* YPaO4 (I41/amd): r2SCAN meta-GGA ρ 8.26 g cm⁻³, decomposition energy (negative if stable) -156 meV/atom, cohesive energy of the solid 7.66 eV atom⁻¹
* Y2Ge2SCl (P4/nmm): r2SCAN meta-GGA ρ 5.15 g cm⁻³, decomposition energy (negative if stable) 74 meV/atom, cohesive energy of the solid 4.92 eV atom⁻¹, DOS(EF) 0.13 per eV per atom
* KLiCo2Ga5 (I4/mcm): DFT (PBEsol) ρ 5.32 g cm⁻³, decomposition energy (negative if stable) 253 meV/atom, DOS(EF) 0.64 per eV per atom
* BaSe3S4 (P-1): r2SCAN+rVV10 ρ 3.86 g cm⁻³, decomposition energy (negative if stable) 56 meV/atom, cohesive energy of the solid 3.43 eV atom⁻¹
* La8LuSc7SbAsSe12S8Br2 (P1): r2SCAN meta-GGA ρ 5.15 g cm⁻³, decomposition energy (negative if stable) 49 meV/atom, cohesive energy of the solid 5.31 eV atom⁻¹
* WSiO5 (P4/n): r2SCAN+U ρ 5.79 g cm⁻³, decomposition energy (negative if stable) 23 meV/atom
* CsInHfBr6 (F-43m): r2SCAN+rVV10 ρ 5.08 g cm⁻³, decomposition energy (negative if stable) 12 meV/atom, cohesive energy of the solid 3.68 eV atom⁻¹
* CaPtTeO6 (P312): r2SCAN+rVV10 ρ 6.56 g cm⁻³, decomposition energy (negative if stable) -46 meV/atom, cohesive energy of the solid 4.72 eV atom⁻¹
* Ta20Ir3Ga7 (Pm): r2SCAN meta-GGA ρ 15.57 g cm⁻³, cohesive energy of the solid 7.04 eV atom⁻¹, DOS(EF) 0.78 per eV per atom
* Sm3Y2Pt2Pb (Cmcm): r2SCAN meta-GGA ρ 9.51 g cm⁻³, decomposition energy (negative if stable) 93 meV/atom, DOS(EF) 0.87 per eV per atom
* Nb8Rh8GaGe7 (F-43m): r2SCAN meta-GGA ρ 8.48 g cm⁻³, decomposition energy (negative if stable) 39 meV/atom, cohesive energy of the solid 5.82 eV atom⁻¹, DOS(EF) 0.41 per eV per atom
* TiCr4As3S (C2/m): DFT (PBEsol) ρ 6.80 g cm⁻³, decomposition energy (negative if stable) 76 meV/atom, DOS(EF) 0.40 per eV per atom
* Ti3V2As3 (P63/mcm): r2SCAN+rVV10 ρ 6.59 g cm⁻³, decomposition energy (negative if stable) 107 meV/atom, cohesive energy of the solid 5.06 eV atom⁻¹, DOS(EF) 0.68 per eV per atom
* Mg2B (P-3m1): r2SCAN meta-GGA ρ 2.07 g cm⁻³, decomposition energy (negative if stable) 22 meV/atom, DOS(EF) 0.27 per eV per atom
* SnSeS (F-43m): r2SCAN+rVV10 ρ 5.11 g cm⁻³, decomposition energy (negative if stable) 7 meV/atom, cohesive energy of the solid 3.56 eV atom⁻¹
* Ru3Ge4As3 (R-3m): r2SCAN meta-GGA ρ 8.36 g cm⁻³, cohesive energy of the solid 4.50 eV atom⁻¹, DOS(EF) 0.094 per eV per atom
* La6NbO12 (R-3): DFT (PBEsol) ρ 6.24 g cm⁻³, decomposition energy (negative if stable) 42 meV/atom, DOS(EF) 0.56 per eV per atom
* Sm2Ge2O7 (Fd-3m): r2SCAN+rVV10 ρ 7.33 g cm⁻³, decomposition energy (negative if stable) 7 meV/atom
* KLa3Ga4 (Pmmn): r2SCAN+rVV10 ρ 4.89 g cm⁻³, decomposition energy (negative if stable) 49 meV/atom, cohesive energy of the solid 3.82 eV atom⁻¹, DOS(EF) 0.56 per eV per atom
* Pr4Th6H6Se15 (P-6): r2SCAN meta-GGA ρ 7.57 g cm⁻³, decomposition energy (negative if stable) -14 meV/atom
* Rh3SnGe2 (P6/mmm): DFT-LDA ρ 9.57 g cm⁻³, decomposition energy (negative if stable) 81 meV/atom, DOS(EF) 0.29 per eV per atom
* PdHf2Te4 (P3m1): r2SCAN+rVV10 ρ 8.13 g cm⁻³, cohesive energy of the solid 4.73 eV atom⁻¹, DOS(EF) 0.259 per eV per atom
* Ti2AlB6 (P6/mmm): r2SCAN meta-GGA ρ 4.11 g cm⁻³, decomposition energy (negative if stable) 35 meV/atom, cohesive energy of the solid 6.28 eV atom⁻¹, DOS(EF) 0.19 per eV per atom
* TlBaMg2VO4(PO4)2 (P-3): r2SCAN+rVV10 ρ 4.77 g cm⁻³, decomposition energy (negative if stable) 96 meV/atom, cohesive energy of the solid 5.41 eV atom⁻¹